DFT-HSE06 run on chalcopyrite ZnSnAs2 (space group I-42d) finished: calculated energy band gap = 0.76 eV [observed: band gap 0.67 eV]
r2SCAN+U run on TmCrO3 (space group Pnma) finished: bulk modulus = 215 GPa
DFT-r2SCAN run on KCaI3 (space group Cmcm), (010) surface finished: surface formation energy = 0.17 J m-2
DFT-r2SCAN run on monoclinic lanthanum copper sulfide LaCuS2 (space group P2_1/c), (011) surface finished: surface formation energy = 0.55 J m-2